* AuNSc₃ [Pm3̄m]: LDA electronic DOS in a window of about ±0.2 eV centered on the Fermi energy 1.315 states/eV per atom, Hill shear modulus 61.02 GPa, Hill-averaged Young's modulus 159.8 GPa, elastic tensor component C11 219.7 GPa, elastic tensor component C12 99.98 GPa, elastic tensor component C44 61.80 GPa
* Sc5Al2N7 [C2/m]: PBE heat of formation -1.64 eV per atom
* titania (TiO₂) [P4₂/nmc]: PBEsol relative energy vs. the P21/c polymorph 90.66 meV per atom
* N₂TaTi [P4/mmm]: PBE volume 10.1 Å3/atom
* tin(IV) selenide (SnSe₂) [Fd3̄m], on the lattice of SnS2: PBEsol+SOC electronic DOS in a window of about ±0.4 eV centered on the Fermi energy 0.228 states/eV per atom
* InN₇Sc₆ [R3̄m], +0.75% uniaxial strain along [11-20]: PBE E(ε) − E(0) 0.666 meV per atom, σ (uniaxial, tension positive) 2.594 GPa
* FeB-type manganese monoboride [Pnma], +1% uniaxial strain along [100]: PBE net magnetization 0.93 μB/atom [lab value: unstrained MnB (Pnma): saturation moment per atom 0.96 μB]
* TiTaSiGe [Pmmm], -3% biaxial strain in the (010) plane: revTPSS electronic DOS in a window of about ±0.2 eV centered on the Fermi energy 0.433 states/eV per atom
* BiSb₅Tl₆ [P4̄m2]: PBE+D3(BJ) (remark: doubtful) electronic DOS in a window of about ±0.4 eV centered on the Fermi energy 0.224 states/eV per atom
* antifluorite potassium monoxide: r2SCAN CBM effective mass 0.40 mₑ
* Al₂Ga₂O₈Sn [C2/m], +2% biaxial strain in the (100) plane: r2SCAN (remark: doubtful) hole conductivity effective mass (directional harmonic mean) 3.041 mₑ
* Ge₃N₈Zr₃ [Imm2], -1% uniaxial strain along [001]: PBE volume 12.5 Å3/atom